Relaxed structures from a DFT study of these cases:
- an O vacancy with added N near the interface of amorphous HfO2 on amorphous SiO2
- an O vacancy near the interface of amorphous HfO2 on amorphous SiO2

They can include metastable forms and reference structures, such as a clean host or a free molecule. Learned potentials proposed many of the starting structures, and made any amorphous part.

A periodic cell (Hf40NO149Si35, charge +2, net moment 1 μB), relaxed in HSE06:
225
Lattice="11 0 0 0 11 0 0 0 24.3671" pbc="T T T"
O 7.027 3.665 0.09
Si 8.007 2.37 0.185
Hf 8.056 7.347 0.151
Hf 3.34 10.753 0.206
O 1.205 3.275 0.571
O 0.834 8.704 0.563
Hf 4.368 7.598 0.875
O 7.062 1.25 0.961
O 9.318 2.81 1.085
Hf 10.608 4.628 1.134
O 1.663 0.247 1.291
O 6.274 8.033 1.251
Hf 10.851 10.362 1.337
O 9.048 8.7 1.43
O 8.755 5.816 1.504
Hf 7.287 10.068 1.484
O 4.021 0.891 1.855
O 3.474 9.273 1.85
O 9.065 0.125 1.994
Hf 2.266 2.096 2.028
O 0.689 5.836 2.317
O 4.213 3.377 2.512
O 3.466 6.701 2.46
Hf 5.69 1.943 2.677
O 0.202 1.448 2.935
O 5.845 10.791 2.93
O 7.401 3.023 2.978
O 0.237 9.117 2.998
Hf 9.267 1.879 3.079
O 9.853 4.117 3.246
Hf 7.941 4.956 3.21
Hf 1.643 7.606 3.187
O 7.584 9.184 3.349
Hf 9.371 8.33 3.437
O 1.6 3.46 3.455
Hf 3.743 10.441 3.466
Hf 4.053 5.08 3.618
O 6.016 5.545 3.601
O 2.575 0.989 3.867
Hf 0.426 4.95 4.34
O 8.2 0.615 4.37
O 8.373 6.704 4.351
O 10.939 7.073 4.401
O 2.779 8.735 4.443
O 5.43 1.685 4.641
O 2.228 5.946 4.596
Hf 6.668 10.164 4.85
Hf 1.155 1.934 4.92
O 10.021 2.314 5.2
O 4.67 10.213 5.23
O 4.005 3.945 5.329
O 7.654 4.46 5.418
O 6.161 8.236 5.448
O 9.364 9.106 5.385
O 4.515 6.348 5.563
Hf 6.578 6.285 5.607
O 0.334 0.134 5.667
O 1.359 3.81 5.932
O 10.219 5.255 6.032
Hf 9.236 0.385 6.063
Hf 4.126 8.395 6.097
Hf 9.814 7.242 6.188
Hf 4.519 2.232 6.318
O 2.522 1.673 6.5
Hf 2.845 5.223 6.516
Hf 9.055 3.614 6.589
O 7.324 10.665 6.718
O 8.031 6.774 7.06
O 0.448 7.995 7.132
O 8.361 1.836 7.155
Hf 0.839 9.993 7.177
O 2.776 9.7 7.308
O 3.123 7.036 7.436
O 4.819 0.647 7.681
O 5.959 2.88 7.671
O 9.984 10.579 7.835
O 3.511 3.732 7.902
O 5.061 8.709 7.91
O 10.818 3.079 7.976
Hf 1.746 2.681 8.137
O 1.314 5.385 8.068
Hf 6.783 0.957 8.248
O 5.79 5.77 8.167
O 8.738 4.281 8.504
O 1.234 0.607 8.625
Hf 1.65 7.361 8.795
Hf 4.067 10.237 8.92
Hf 7.741 6.047 8.954
N 2.48 0.859 9.109
Hf 5.108 4.013 9.289
Hf 10.739 4.673 9.262
O 9.764 6.522 9.25
Hf 4.875 7.332 9.367
O 0.385 8.974 9.56
O 6.145 10.406 9.558
O 8.397 1.127 9.683
O 3.127 8.454 9.655
Hf 10.006 10.758 9.819
O 6.893 7.583 9.871
O 3.767 5.763 9.952
O 5.851 2.155 10.148
O 1.368 3.561 10.186
O 6.857 4.602 10.233
O 1.017 6.27 10.501
Hf 7.973 2.922 10.601
O 9.011 9.264 10.703
O 9.842 3.661 10.874
Hf 10.397 7.68 10.922
O 3.927 3.594 11.015
Hf 7.001 9.354 11.04
O 10.941 0.856 11.054
O 3.957 10.719 11.195
O 5.051 8.405 11.254
Hf 2.547 5.071 11.476
Hf 4.34 1.729 11.617
Hf 0.34 2.591 11.81
O 8.967 6.659 11.916
O 7.271 10.955 12.145
Si 4.148 9.402 12.175
O 2.401 1.845 12.357
O 7.883 2.458 12.458
O 0.346 7.941 12.579
O 1.012 4.343 12.905
O 3.445 5.931 13.001
O 7.238 8.226 12.985
O 2.877 8.84 12.965
Si 7.07 1.219 13.118
O 5.499 1.678 13.118
Si 8.381 7.076 13.345
O 5.213 9.786 13.364
O 0.296 1.978 13.706
Si 1.796 1.436 13.857
O 1.779 10.868 14.041
Si 0.051 7.609 14.127
Si 6.132 8.7 14.149
O 9.61 4.171 14.232
O 7.692 5.888 14.174
O 9.45 7.825 14.305
Si 0.207 4.542 14.378
Si 4.29 6.068 14.374
O 5.305 7.354 14.375
Si 2.256 9.394 14.383
O 7.577 0.894 14.596
O 5.04 4.643 14.582
O 0.406 6.123 14.578
O 2.779 2.132 14.898
O 0.994 8.596 14.965
Si 8.387 4.771 15.138
O 7.025 9.401 15.291
O 3.382 9.405 15.529
O 7.195 3.819 15.709
O 3.457 6.322 15.75
O 0.69 3.874 15.759
Si 7.711 10.828 15.784
Si 5.582 3.929 15.947
O 4.924 2.476 16.248
O 9.249 10.846 16.297
Si 3.38 2.023 16.399
O 9.127 5.443 16.398
O 0.304 1.458 16.828
O 3.088 0.555 16.968
Si 3.365 9.981 17.045
O 6.866 0.29 17.064
Si 0.876 2.977 17.091
O 5.058 4.838 17.195
Si 4.196 6.22 17.201
O 2.478 2.978 17.342
O 5.314 7.361 17.444
Si 10.04 0.656 17.47
O 4.795 9.857 17.685
Si 8.931 5.721 17.972
O 2.39 9.091 17.965
O 9.165 1.803 18.239
O 7.621 6.568 18.191
Si 6.184 10.388 18.198
O 3.095 6.495 18.35
O 0.139 3.502 18.436
O 10.195 6.546 18.516
Si 6.447 7.536 18.585
O 7.021 9.049 18.55
O 10.444 10.601 18.629
O 8.694 4.338 18.76
Si 2.604 7.893 19.044
Si 9.681 3.112 19.054
O 5.984 0.279 19.506
O 1.215 7.62 19.748
Si 10.678 7.236 19.883
O 5.914 7.13 20.062
Si 9.916 10.207 20.111
O 3.651 8.38 20.199
O 9.873 8.601 20.23
O 8.445 10.789 20.413
Si 7.037 0.517 20.684
O 9.673 2.883 20.673
O 7.206 2.102 20.831
O 10.485 6.176 21.102
Si 4.733 7.554 21.08
O 10.925 10.878 21.192
Si 8.368 2.865 21.639
O 3.954 6.276 21.694
O 7.824 4.33 22.039
O 6.372 10.946 22.03
O 5.425 8.473 22.253
Si 0.451 0.334 22.63
O 1.014 1.869 22.599
O 1.04 7.519 22.617
O 5.209 4.221 22.676
Si 10.677 6.587 22.653
O 2.604 4.117 22.781
Si 3.888 5.145 22.861
Si 6.16 9.709 23.001
O 1.753 10.289 22.97
O 8.566 2.056 23.055
Si 6.69 4.617 23.167
O 9.435 7.442 23.163
Si 1.975 2.817 23.51
Si 1.615 8.677 23.538
O 6.775 6.139 23.623
O 10.803 5.35 23.705
O 3.208 8.618 23.843
O 7.521 9.322 23.802
O 10.474 0.034 23.853
O 3.086 1.818 24.154
O 3.937 5.923 24.271
O 5.288 10.254 24.279

A periodic cell (Hf40NO149Si35, charge +1), relaxed in HSE06:
225
Lattice="11 0 0 0 11 0 0 0 24.3671" pbc="T T T"
O 7.015 3.685 0.078
Si 7.981 2.38 0.191
Hf 8.026 7.36 0.156
Hf 3.32 10.785 0.223
O 1.197 3.298 0.549
O 0.834 8.788 0.638
Hf 4.327 7.629 0.876
O 7.013 1.274 0.957
O 9.288 2.806 1.096
Hf 10.588 4.622 1.151
O 6.233 8.033 1.227
O 1.663 0.331 1.29
O 8.991 8.709 1.433
Hf 10.842 10.481 1.434
O 8.71 5.829 1.503
Hf 7.238 10.075 1.49
O 4.015 0.926 1.858
O 3.465 9.33 1.872
O 8.982 0.134 2.01
Hf 2.292 2.169 2.023
O 0.64 5.894 2.285
O 4.157 3.423 2.514
O 3.429 6.742 2.45
Hf 5.649 1.981 2.676
O 0.095 1.327 2.951
O 7.353 3.051 2.989
O 0.176 9.172 3.032
O 5.808 10.809 2.966
Hf 9.188 1.877 3.112
O 9.801 4.132 3.238
Hf 7.909 4.994 3.218
Hf 1.6 7.662 3.192
O 1.451 3.455 3.349
O 7.495 9.155 3.33
Hf 9.304 8.339 3.429
Hf 3.722 10.492 3.507
Hf 4.026 5.16 3.645
O 5.989 5.556 3.634
O 2.535 1.048 3.873
Hf 0.384 5 4.302
O 8.129 0.604 4.398
O 8.338 6.703 4.354
O 10.903 7.127 4.391
O 2.772 8.772 4.449
O 5.335 1.716 4.616
O 2.191 5.994 4.562
Hf 1.074 1.958 4.927
Hf 6.628 10.137 4.868
O 9.951 2.307 5.167
O 3.901 3.915 5.289
O 4.63 10.258 5.304
O 9.223 9.128 5.353
O 7.632 4.452 5.459
O 6.101 8.218 5.481
O 4.471 6.315 5.551
O 0.262 0.18 5.747
Hf 6.544 6.254 5.693
O 1.282 3.861 5.762
O 10.179 5.295 6.007
Hf 9.174 0.35 6.1
Hf 4.091 8.391 6.137
Hf 9.815 7.297 6.193
Hf 4.426 2.275 6.277
O 2.434 1.639 6.537
Hf 2.746 5.168 6.54
Hf 9.084 3.619 6.563
O 7.15 10.751 6.745
O 8.05 6.806 7.065
O 0.438 8.054 7.105
O 8.398 1.84 7.2
Hf 0.797 10.088 7.295
O 2.736 9.644 7.439
O 3.168 6.997 7.453
O 5.922 2.836 7.561
O 9.784 10.353 7.799
O 0.031 3.049 7.947
O 3.439 3.707 7.867
O 5.063 8.729 7.944
O 4.581 0.813 7.99
O 1.253 5.494 7.978
O 5.86 5.744 8.045
Hf 6.809 1.008 8.337
Hf 1.831 2.255 8.396
O 8.839 4.24 8.491
Hf 1.638 7.38 8.742
O 0.921 0.487 8.765
Hf 7.826 6.024 8.939
N 3.705 1.208 9.133
Hf 3.981 10.105 9.1
Hf 5.129 3.96 9.218
Hf 10.856 4.61 9.224
O 9.83 6.481 9.236
Hf 4.928 7.258 9.319
O 0.433 8.94 9.566
O 6.097 10.444 9.647
O 8.446 1.139 9.662
O 3.153 8.304 9.727
O 6.937 7.556 9.813
Hf 10.091 10.783 9.781
O 3.874 5.668 9.919
O 6.065 2.214 10.05
O 1.445 3.463 10.21
O 6.892 4.621 10.17
O 1.096 6.208 10.463
Hf 8.037 2.949 10.604
O 9.069 9.218 10.632
O 9.919 3.682 10.884
Hf 10.436 7.645 10.892
O 4.017 3.543 10.989
Hf 7.068 9.308 11.015
O 10.777 0.856 11.217
O 5.111 8.329 11.235
Hf 4.304 1.585 11.303
O 3.775 10.515 11.26
Hf 2.637 5.003 11.44
Hf 0.356 2.566 11.874
O 9.002 6.61 11.885
Si 4.162 9.245 12.204
O 7.454 10.845 12.162
O 2.435 1.81 12.26
O 7.897 2.421 12.444
O 0.385 7.891 12.561
O 5.501 1.481 12.809
O 1.069 4.319 12.942
Si 7.074 1.144 13.024
O 3.537 5.843 12.977
O 7.28 8.164 12.963
O 2.96 8.608 13.055
Si 8.424 7.019 13.315
O 5.249 9.707 13.346
Si 1.942 1.384 13.791
O 0.425 1.893 13.752
O 2.045 10.812 13.957
O 7.744 5.828 14.15
Si 0.087 7.597 14.111
Si 6.186 8.643 14.129
O 9.684 4.148 14.267
O 9.482 7.774 14.283
Si 0.281 4.546 14.403
Si 4.357 6.007 14.358
O 5.377 7.289 14.381
Si 2.334 9.313 14.393
O 7.454 0.894 14.569
O 5.114 4.593 14.6
O 0.472 6.129 14.611
O 2.892 2.124 14.841
O 0.982 8.642 14.94
Si 8.443 4.749 15.149
O 7.063 9.366 15.271
O 3.415 9.284 15.585
O 3.505 6.271 15.725
Si 7.665 10.834 15.748
O 7.261 3.805 15.758
O 0.745 3.87 15.789
Si 5.643 3.903 15.976
O 4.981 2.452 16.278
O 9.198 10.893 16.284
Si 3.434 1.99 16.358
O 9.159 5.47 16.401
O 0.304 1.434 16.834
O 3.126 0.509 16.889
O 6.791 0.257 17.025
Si 0.912 2.937 17.096
Si 3.363 9.939 17.062
O 5.095 4.821 17.211
Si 4.234 6.206 17.183
O 2.516 2.908 17.327
O 5.36 7.343 17.421
Si 10.017 0.662 17.465
O 4.753 9.814 17.793
Si 8.968 5.734 17.976
O 2.344 9.096 17.984
O 9.161 1.817 18.243
O 7.658 6.572 18.227
Si 6.167 10.374 18.202
O 3.125 6.512 18.319
O 0.184 3.461 18.453
O 10.231 6.557 18.527
O 7.034 9.051 18.543
Si 6.467 7.534 18.584
O 10.409 10.606 18.631
O 8.747 4.348 18.76
Si 2.612 7.888 19.042
Si 9.712 3.109 19.062
O 5.998 0.292 19.494
O 1.25 7.574 19.783
Si 10.702 7.234 19.904
O 5.917 7.142 20.058
Si 9.911 10.214 20.125
O 3.658 8.39 20.186
O 9.91 8.608 20.24
O 8.429 10.766 20.433
Si 7.033 0.52 20.687
O 9.68 2.885 20.682
O 7.217 2.104 20.82
O 10.489 6.184 21.126
Si 4.733 7.567 21.075
O 10.893 10.902 21.219
Si 8.367 2.871 21.64
O 3.95 6.289 21.68
O 7.811 4.334 22.022
O 6.342 10.965 22.026
O 5.405 8.494 22.249
O 1.001 1.887 22.597
Si 0.419 0.359 22.663
O 5.195 4.234 22.666
Si 10.646 6.602 22.681
O 0.998 7.549 22.686
O 2.591 4.141 22.764
Si 3.878 5.164 22.854
Si 6.137 9.729 23.003
O 1.72 10.314 22.991
O 8.547 2.066 23.059
Si 6.68 4.631 23.152
O 9.397 7.461 23.157
Si 1.97 2.836 23.497
O 6.762 6.155 23.59
Si 1.573 8.719 23.593
O 10.755 5.357 23.72
O 7.495 9.341 23.798
O 10.46 0.078 23.904
O 3.175 8.651 23.857
O 3.098 1.851 24.129
O 3.923 5.95 24.259
O 5.266 10.273 24.28

A periodic cell (Hf40NO149Si35, net moment 1 μB), relaxed in HSE06:
225
Lattice="11 0 0 0 11 0 0 0 24.3671" pbc="T T T"
O 7.025 3.689 0.066
Si 7.985 2.379 0.186
Hf 8.036 7.355 0.158
Hf 3.333 10.772 0.219
O 1.202 3.279 0.557
O 0.82 8.765 0.587
O 7.02 1.269 0.931
Hf 4.331 7.605 0.893
O 9.296 2.811 1.08
Hf 10.589 4.621 1.153
O 6.241 8.02 1.209
O 1.666 0.285 1.276
O 9.022 8.715 1.406
Hf 10.84 10.437 1.405
O 8.721 5.835 1.51
Hf 7.263 10.088 1.477
O 4.007 0.909 1.861
O 3.485 9.305 1.854
O 9.004 0.145 1.976
Hf 2.259 2.123 2.051
O 0.653 5.864 2.29
O 4.158 3.393 2.523
O 3.441 6.715 2.466
Hf 5.653 1.964 2.7
O 0.141 1.356 2.907
O 5.84 10.807 2.934
O 7.372 3.022 2.979
O 0.193 9.132 3.001
Hf 9.225 1.877 3.105
O 9.819 4.117 3.226
Hf 7.911 4.969 3.238
Hf 1.619 7.628 3.218
O 7.529 9.138 3.296
O 1.492 3.444 3.394
Hf 9.325 8.291 3.409
Hf 3.732 10.465 3.49
O 5.99 5.512 3.639
Hf 4.022 5.107 3.675
O 2.54 1.012 3.89
Hf 0.39 4.979 4.325
O 8.35 6.679 4.343
O 8.173 0.59 4.362
O 10.918 7.102 4.396
O 2.763 8.763 4.435
O 5.34 1.701 4.628
O 2.194 5.975 4.583
Hf 6.671 10.098 4.848
Hf 1.108 1.953 4.962
O 9.993 2.312 5.163
O 4.68 10.181 5.217
O 3.89 3.898 5.317
O 9.264 9.096 5.309
O 7.666 4.438 5.444
O 6.143 8.175 5.443
O 4.484 6.295 5.565
O 0.285 0.157 5.712
Hf 6.553 6.23 5.703
O 1.279 3.859 5.81
O 10.189 5.3 6.02
Hf 9.198 0.334 6.078
Hf 4.119 8.372 6.124
Hf 9.829 7.301 6.205
Hf 4.449 2.211 6.338
O 2.425 1.64 6.576
Hf 9.11 3.611 6.591
Hf 2.756 5.158 6.568
O 7.285 10.664 6.693
O 8.374 1.834 7.146
O 8.057 6.799 7.066
O 0.452 8.048 7.122
Hf 0.82 10.09 7.279
O 3.148 7.014 7.431
O 2.764 9.688 7.361
O 4.869 0.58 7.561
O 5.916 2.885 7.598
O 9.792 10.324 7.773
O 3.429 3.682 7.918
O 5.091 8.711 7.883
O 10.956 3.084 7.985
O 1.262 5.502 8.023
O 5.841 5.765 8.069
Hf 6.768 0.985 8.23
Hf 1.802 2.294 8.421
O 8.788 4.259 8.493
O 0.854 0.518 8.707
Hf 1.674 7.415 8.77
Hf 7.792 6.039 8.948
Hf 4.046 10.297 8.958
Hf 5.111 4.004 9.249
Hf 10.819 4.652 9.242
O 9.792 6.505 9.261
Hf 4.908 7.348 9.333
N 3.348 1.262 9.457
O 8.429 1.145 9.64
O 0.438 8.959 9.563
O 6.116 10.439 9.583
O 3.192 8.452 9.664
Hf 10.073 10.832 9.743
O 6.93 7.59 9.82
O 3.813 5.756 9.911
O 5.972 2.213 10.058
O 6.867 4.635 10.193
O 1.385 3.552 10.256
O 1.08 6.286 10.486
Hf 7.98 2.929 10.576
O 9.065 9.271 10.636
O 9.849 3.707 10.886
Hf 10.426 7.695 10.887
O 4.008 3.646 11.049
Hf 7.058 9.346 10.991
O 10.802 0.899 11.18
O 5.12 8.34 11.283
O 3.878 10.584 11.271
Hf 4.224 1.675 11.419
Hf 2.601 5.067 11.445
Hf 0.289 2.621 11.877
O 8.998 6.65 11.896
Si 4.179 9.304 12.208
O 7.369 10.877 12.16
O 2.373 1.871 12.335
O 7.879 2.427 12.432
O 0.358 7.929 12.577
O 5.475 1.549 12.919
Si 7.039 1.176 13.045
O 1.039 4.357 12.958
O 3.493 5.914 12.998
O 7.271 8.201 12.972
O 2.931 8.703 13.031
Si 8.41 7.055 13.318
O 5.226 9.735 13.404
Si 1.839 1.428 13.837
O 0.331 1.958 13.776
O 1.911 10.854 13.992
O 7.723 5.859 14.147
Si 0.063 7.618 14.121
Si 6.18 8.668 14.141
O 9.656 4.168 14.275
O 9.461 7.8 14.306
Si 0.253 4.567 14.412
Si 4.331 6.05 14.364
O 5.373 7.312 14.407
Si 2.29 9.362 14.38
O 7.496 0.903 14.571
O 5.071 4.621 14.595
O 0.435 6.149 14.632
O 2.809 2.131 14.896
O 0.976 8.642 14.958
Si 8.411 4.773 15.141
O 7.069 9.377 15.289
O 3.38 9.356 15.568
O 7.227 3.822 15.738
O 3.491 6.307 15.743
Si 7.687 10.841 15.746
O 0.718 3.903 15.809
Si 5.611 3.919 15.957
O 4.952 2.467 16.266
O 9.224 10.891 16.279
Si 3.406 2.012 16.389
O 9.119 5.484 16.404
O 0.313 1.456 16.841
O 6.831 0.272 17.036
O 3.119 0.542 16.961
Si 0.903 2.967 17.107
Si 3.361 9.966 17.059
O 5.079 4.828 17.207
Si 4.229 6.219 17.19
O 2.505 2.95 17.356
O 5.363 7.344 17.433
Si 10.03 0.667 17.46
O 4.777 9.82 17.736
Si 8.956 5.732 17.981
O 2.363 9.107 17.99
O 9.165 1.815 18.239
Si 6.177 10.38 18.188
O 3.127 6.518 18.336
O 7.66 6.579 18.266
O 0.172 3.478 18.466
O 10.232 6.543 18.521
Si 6.463 7.539 18.6
O 7.03 9.055 18.555
O 10.426 10.609 18.622
O 8.729 4.342 18.756
Si 2.613 7.898 19.048
Si 9.702 3.11 19.063
O 5.99 0.292 19.484
O 1.241 7.588 19.769
Si 10.696 7.232 19.897
O 5.904 7.139 20.067
Si 9.917 10.214 20.112
O 3.653 8.396 20.199
O 9.9 8.607 20.222
O 8.435 10.774 20.407
Si 7.034 0.516 20.673
O 9.676 2.88 20.679
O 7.214 2.099 20.81
O 10.487 6.181 21.116
Si 4.724 7.564 21.087
O 10.904 10.896 21.202
Si 8.363 2.864 21.637
O 3.939 6.284 21.684
O 7.81 4.331 22.006
O 6.352 10.948 22.008
O 5.407 8.489 22.249
Si 0.436 0.346 22.65
O 1.006 1.879 22.59
O 1.014 7.536 22.65
O 5.201 4.233 22.652
Si 10.655 6.597 22.675
O 2.596 4.123 22.767
Si 3.878 5.152 22.857
O 8.547 2.062 23.049
Si 6.146 9.723 23
O 1.738 10.3 22.963
Si 6.685 4.632 23.143
O 9.405 7.454 23.149
Si 1.975 2.818 23.507
O 6.774 6.156 23.571
Si 1.589 8.704 23.564
O 10.769 5.354 23.713
O 3.187 8.629 23.85
O 7.507 9.335 23.785
O 10.468 0.06 23.878
O 3.103 1.823 24.114
O 3.928 5.93 24.261
O 5.278 10.28 24.266

A periodic cell (Hf40NO149Si35, charge -1), relaxed in HSE06:
225
Lattice="11 0 0 0 11 0 0 0 24.3671" pbc="T T T"
O 7.023 3.69 0.058
Si 7.979 2.378 0.189
Hf 8.038 7.344 0.179
Hf 3.337 10.78 0.213
O 1.213 3.266 0.555
O 0.815 8.77 0.58
O 7.01 1.268 0.918
Hf 4.329 7.608 0.894
O 9.291 2.809 1.074
O 1.668 0.284 1.247
Hf 10.58 4.614 1.16
O 6.242 8.009 1.204
O 9.026 8.715 1.402
Hf 10.836 10.447 1.41
O 8.722 5.832 1.525
Hf 7.263 10.092 1.48
O 3.49 9.307 1.849
O 3.998 0.911 1.861
O 8.993 0.149 1.966
Hf 2.236 2.108 2.073
O 0.653 5.854 2.279
O 4.151 3.394 2.524
O 3.45 6.716 2.461
Hf 5.645 1.967 2.713
O 0.138 1.337 2.853
O 5.85 10.81 2.927
O 7.376 3.011 2.986
O 0.195 9.134 2.991
Hf 9.233 1.875 3.111
O 9.825 4.105 3.224
Hf 1.63 7.63 3.22
Hf 7.915 4.962 3.29
O 7.533 9.124 3.288
O 1.478 3.424 3.406
Hf 9.334 8.28 3.406
Hf 3.737 10.463 3.49
Hf 4.027 5.103 3.691
O 5.997 5.498 3.667
O 2.525 0.998 3.898
Hf 0.393 4.982 4.323
O 8.185 0.581 4.357
O 8.375 6.678 4.354
O 10.932 7.106 4.39
O 2.757 8.77 4.43
O 5.307 1.698 4.625
O 2.198 5.978 4.561
Hf 6.69 10.07 4.856
Hf 1.133 1.964 5.013
O 10.017 2.303 5.156
O 4.703 10.146 5.187
O 3.879 3.891 5.311
O 9.279 9.095 5.292
O 7.701 4.438 5.46
O 6.164 8.147 5.455
O 4.477 6.292 5.575
O 0.297 0.151 5.697
O 1.276 3.881 5.806
Hf 6.548 6.205 5.767
O 10.198 5.311 6.016
Hf 9.21 0.322 6.075
Hf 4.132 8.37 6.138
Hf 9.837 7.305 6.207
Hf 4.439 2.201 6.365
O 2.433 1.651 6.605
Hf 9.174 3.595 6.625
Hf 2.75 5.163 6.584
O 7.333 10.63 6.685
O 8.376 1.831 7.129
O 8.079 6.806 7.08
O 0.463 8.044 7.126
O 2.777 9.713 7.34
Hf 0.828 10.086 7.262
O 4.954 0.513 7.448
O 3.154 7.024 7.443
O 5.908 2.874 7.599
O 9.798 10.293 7.761
O 3.437 3.744 7.905
O 5.101 8.717 7.87
O 10.967 3.102 7.97
O 1.259 5.525 8.034
O 5.861 5.769 8.031
Hf 6.773 0.983 8.216
Hf 1.902 2.233 8.549
O 8.78 4.246 8.507
O 0.83 0.502 8.682
Hf 1.685 7.423 8.792
Hf 4.027 10.391 8.938
Hf 7.789 6.034 8.96
Hf 5.102 3.966 9.249
Hf 10.834 4.632 9.237
O 9.791 6.488 9.282
Hf 4.901 7.377 9.324
N 3.418 1.323 9.442
O 8.458 1.135 9.63
O 0.438 8.947 9.577
O 6.108 10.454 9.582
O 3.202 8.491 9.655
Hf 10.083 10.827 9.732
O 6.929 7.597 9.812
O 3.812 5.779 9.915
O 6.039 2.22 10.04
O 6.855 4.646 10.192
O 1.395 3.556 10.279
O 1.095 6.297 10.504
Hf 7.978 2.926 10.563
O 9.062 9.264 10.633
O 9.859 3.707 10.893
Hf 10.421 7.686 10.888
Hf 7.052 9.355 10.975
O 4.02 3.66 11.062
O 10.823 0.897 11.171
O 5.129 8.323 11.302
O 3.888 10.563 11.287
Hf 4.152 1.651 11.355
Hf 2.619 5.075 11.442
Hf 0.279 2.618 11.889
O 8.999 6.639 11.914
Si 4.186 9.293 12.215
O 7.372 10.86 12.172
O 2.35 1.875 12.355
O 7.878 2.415 12.422
O 0.347 7.933 12.588
O 5.45 1.536 12.864
Si 7.005 1.176 13.019
O 1.036 4.353 12.977
O 3.493 5.92 13.014
O 7.271 8.197 12.982
O 2.931 8.697 13.042
Si 8.407 7.052 13.327
O 5.218 9.725 13.426
Si 1.824 1.427 13.848
O 0.314 1.952 13.795
O 1.899 10.852 14.011
Si 0.056 7.616 14.128
Si 6.184 8.665 14.146
O 7.719 5.856 14.161
O 9.652 4.162 14.294
O 9.454 7.794 14.324
Si 0.25 4.566 14.42
Si 4.333 6.052 14.372
O 5.381 7.307 14.431
Si 2.284 9.359 14.383
O 7.445 0.916 14.563
O 5.069 4.62 14.611
O 0.426 6.148 14.646
O 2.79 2.127 14.917
O 0.973 8.636 14.968
Si 8.407 4.771 15.151
O 7.068 9.38 15.297
O 3.369 9.355 15.578
Si 7.666 10.857 15.732
O 7.224 3.822 15.758
O 0.715 3.909 15.825
O 3.492 6.306 15.755
Si 5.608 3.916 15.968
O 4.944 2.467 16.279
O 9.207 10.918 16.264
Si 3.398 2.011 16.401
O 9.112 5.486 16.416
O 0.308 1.458 16.85
O 6.822 0.277 17.038
O 3.12 0.543 16.983
Si 0.899 2.969 17.115
Si 3.356 9.965 17.065
O 5.076 4.824 17.223
Si 4.231 6.218 17.198
O 2.5 2.948 17.373
O 5.372 7.337 17.439
Si 10.015 0.675 17.453
O 4.774 9.81 17.737
Si 8.96 5.735 17.99
O 2.359 9.111 18.003
O 9.155 1.822 18.239
Si 6.171 10.381 18.187
O 3.132 6.523 18.346
O 7.672 6.59 18.288
O 0.168 3.477 18.476
O 10.241 6.54 18.527
Si 6.465 7.542 18.608
O 7.027 9.059 18.56
O 10.404 10.608 18.611
O 8.728 4.347 18.767
Si 9.697 3.11 19.069
Si 2.614 7.901 19.058
O 5.981 0.291 19.484
O 1.243 7.587 19.78
Si 10.698 7.231 19.906
O 5.901 7.14 20.071
Si 9.91 10.216 20.108
O 3.654 8.401 20.207
O 9.902 8.608 20.219
O 8.427 10.77 20.405
Si 7.026 0.511 20.675
O 9.67 2.873 20.682
O 7.208 2.094 20.809
O 10.483 6.181 21.121
Si 4.722 7.562 21.094
O 10.898 10.904 21.192
Si 8.356 2.86 21.64
O 3.932 6.28 21.677
O 7.804 4.328 21.997
O 6.345 10.938 22.006
O 5.407 8.483 22.254
Si 0.432 0.344 22.647
O 1 1.879 22.585
O 5.2 4.237 22.645
Si 10.652 6.592 22.684
O 1.011 7.531 22.652
O 2.595 4.119 22.763
Si 3.874 5.149 22.855
O 1.732 10.296 22.945
O 8.54 2.058 23.048
Si 6.15 9.715 23.007
Si 6.684 4.634 23.14
O 9.4 7.447 23.155
Si 1.981 2.808 23.504
O 6.777 6.158 23.562
Si 1.586 8.707 23.563
O 10.764 5.343 23.712
O 3.184 8.631 23.843
O 7.512 9.329 23.783
O 10.462 0.057 23.87
O 3.122 1.805 24.066
O 3.925 5.933 24.254
O 5.283 10.271 24.269
